- amorphous InGaZnO_x (In/Ga/Zn molar ratio 2/1/3), Zn atom (bonded to 4 O; 2.24 Å from the defect) at an O vacancy (charge +2; the missing O was bonded to 1 Ga and 3 Zn; nearest metals Zn at 2.2 Å, Ga at 2.2 Å, Zn at 2.2 Å, Zn at 2.6 Å and Ga at 3.2 Å): LAK on r²SCAN geometries (remark: such values missed their lab check; a learned potential made the glass; includes a lasting rearrangement of the glass) ⁶⁷Zn NMR quadrupolar coupling parameter C_Q 48.7 MHz
- non-crystalline In-Zn oxide of metal composition In:Zn = 1:3, Zn atom (with a share of the trapped electrons; neighbours O at 1.98, 2.05 and 2.10 Å; nearest metal Zn at 2.45 Å; 4.29 Å from the defect) at interstitial H (charge -1; as a hydroxyl; nearest metals Zn at 2.4 Å, Zn at 2.4 Å, Zn at 2.7 Å, Zn at 2.8 Å and Zn at 2.9 Å): HSE06 on r²SCAN geometries (remark: such values missed their lab check; a learned potential made the glass; it may ionize in a larger cell; metals trap two of the electrons, and in HSE06 such forms are almost never as stable as charge +1; includes a lasting rearrangement of the glass) ⁶⁷Zn NMR quadrupolar coupling parameter C_Q 44.5 MHz, asymmetry parameter η of the electric field gradient tensor 0.15
- non-crystalline In-Zn oxide of metal composition In:Zn = 1:5, Zn atom (bonded to 4 O; 3.40 Å from the defect) at an O vacancy holding one H (charge +1; as H on metal; the missing O was bonded to 4 Zn; nearest metals Zn at 1.9 Å, Zn at 2.0 Å, Zn at 2.2 Å, Zn at 2.3 Å and Zn at 2.7 Å): r2SCAN (remark: such values missed their lab check; a learned potential made the glass; the sign means little, as η is near 1) ⁶⁷Zn NMR quadrupolar coupling parameter C_Q 21.6 MHz, asymmetry parameter η of the electric field gradient tensor 1
- amorphous InGaZnO_x (In/Ga/Zn molar ratio 1/3/6), Zn atom (bonded to 4 O; 3.79 Å from the defect) at an O vacancy holding one H (charge -1; as H on metal; the missing O was bonded to 2 Ga and 2 Zn; nearest metals Zn at 1.8 Å, Zn at 2.2 Å, Ga at 2.7 Å, Ga at 3.1 Å and Ga at 3.4 Å): r2SCAN (remark: such values missed their lab check; a learned potential made the glass; it may ionize in a larger cell; metals trap two of the electrons, and in HSE06 such forms are almost never as stable as charge +1; the sign means little, as η is near 1) ⁶⁷Zn NMR quadrupolar coupling parameter C_Q 20.3 MHz, asymmetry parameter η of the electric field gradient tensor 0.93
- non-crystalline Ga-Zn oxide of metal composition Ga:Zn = 1:2, Zn atom (bonded to 4 O; 3.96 Å from the defect) at an O vacancy (charge 0; the missing O was bonded to 1 Ga and 3 Zn; nearest metals Zn at 1.4 Å, Ga at 1.7 Å, Zn at 2.5 Å, Zn at 2.7 Å and Zn at 2.8 Å): HSE06 on r²SCAN geometries (remark: such values missed their lab check; a learned potential made the glass) ⁶⁷Zn NMR quadrupolar coupling parameter C_Q 22.1 MHz
- amorphous Ga-Zn oxide (Ga:Zn = 1:5), Zn atom (bonded to 3 O at 1.92 to 1.93 Å), defect-free, quenched sample 5: HSE06 on r²SCAN geometries (remark: such values missed their lab check; a learned potential made the glass) ⁶⁷Zn NMR quadrupolar coupling parameter C_Q 46.3 MHz
- non-crystalline In-Zn oxide of metal composition In:Zn = 1:2, Zn atom (bonded to 4 O; to 5 O without the defect; 2.49 Å from the defect) at interstitial H (charge +1; as a hydroxyl; nearest metals Zn at 2.3 Å, Zn at 2.5 Å, Zn at 2.5 Å, In at 2.6 Å and Zn at 2.7 Å): r2SCAN (remark: such values missed their lab check; a learned potential made the glass) ⁶⁷Zn NMR quadrupolar coupling parameter C_Q 22.5 MHz, asymmetry parameter η of the electric field gradient tensor 0.44
- amorphous In-Zn oxide (In:Zn = 2:1), Zn atom (bonded to 4 O; 3.51 Å from the defect) at an O vacancy holding one H (charge -1; as H on metal; the missing O was bonded to 3 In; nearest metals In at 1.7 Å, In at 1.9 Å, In at 2.2 Å, In at 3.3 Å and In at 3.7 Å): LAK on r²SCAN geometries (remark: such values missed their lab check; a learned potential made the glass; it may ionize in a larger cell; metals trap two of the electrons, and in HSE06 such forms are almost never as stable as charge +1) ⁶⁷Zn NMR quadrupolar coupling parameter C_Q 19.6 MHz
- non-crystalline Ga-Zn oxide of metal composition Ga:Zn = 2:1, Zn atom (bonded to 4 O; 3.93 Å from the defect) at interstitial H (charge +1; as a hydroxyl; nearest metals Ga at 2.3 Å, Zn at 2.6 Å, Zn at 2.6 Å, Ga at 3.0 Å and Zn at 3.3 Å): HSE06 on r²SCAN geometries (remark: such values missed their lab check; a learned potential made the glass) ⁶⁷Zn NMR quadrupolar coupling parameter C_Q 24.6 MHz
- non-crystalline Ga-Zn oxide of metal composition Ga:Zn = 1:1, Zn atom (neighbours O at 1.88, 1.93, 2.01 and 2.25 Å; nearest metal Ga at 2.84 Å; 2.48 Å from the defect) at interstitial H (charge +1; as a hydroxyl; nearest metals Ga at 2.3 Å, Zn at 2.4 Å, Zn at 2.5 Å, Ga at 2.7 Å and Ga at 2.8 Å): LAK on r²SCAN geometries (remark: such values missed their lab check; a learned potential made the glass) ⁶⁷Zn NMR quadrupolar coupling parameter C_Q -37.2 MHz, asymmetry parameter η of the electric field gradient tensor 0.73